Calculated properties

| Compound | Space group | System | Functional | Surface energy σ [J/m2] |
|---|---|---|---|---|
| O1 Sc2 Sn2 Ti2 | I4/mmm | (100) slab, 8.2 Å thick film | r2SCAN | 1.4 |
| Hf1 In1 Sc1 Zn1 | P4mm | (110) slab, 6.7 Å thick film | r2SCAN | 1.4 |